{"formula": "Sr3Ge2B6O16", "sg": "P-1", "case": "substitutional nitrogen on the oxygen site, 2i site at (0.29, 0.96, 0.69), under the growth conditions most favorable for the defect", "xc": "r2SCAN with HSE06 band edges", "defect formation energy ΔH_D,q (q = +1, E_F = E_V) [eV]": 1.75, "defect formation energy ΔH_D,q (q = 0, E_F = E_V) [eV]": 3.00, "defect formation energy ΔH_D,q (q = -1, E_F = E_V) [eV]": 5.47}
{"formula": "PtF4", "sg": "Fdd2", "case": "F vacancy, site 16b at 0.12 0.09 0.78, in the growth that favours it most", "xc": "r2SCAN with HSE06 band edges", "remark": "further charges may be stable", "defect formation energy ΔH_D,q (q = 0, E_F = E_V) [eV]": 0.52, "defect formation energy ΔH_D,q (q = -1, E_F = E_V) [eV]": 3.33}